amorphous HfO2 with 6.7 OH per nm², then modified (OH replaced by Cl: 0.8 per nm²), recoil ejection of HfCl from the surface, kick along the outward normal to the group HfCl as a whole, which has 6 Hf-O bonds to the surface and whose Hf lies 2.19 Å below the highest atom, 1.19 nm² cell at 0 K, one trajectory after a recoil of 14.72 eV, the departing fragment being the kicked atoms with any ligands that hung on them, less any that have broken away / r2SCAN molecular dynamics (remark: may be off, as the trajectory didn't conserve energy well; a learned potential made the glass) / force pulling the departing fragment back (at 148.58 fs): 2.42 eV/Å / force pulling the departing fragment back (at 185.18 fs): -2.86 eV/Å / force pulling the departing fragment back (at 217.18 fs): 1.71 eV/Å / force pulling the departing fragment back (at 251.39 fs): -1.10 eV/Å / force pulling the departing fragment back (at 287.3 fs): 2.47 eV/Å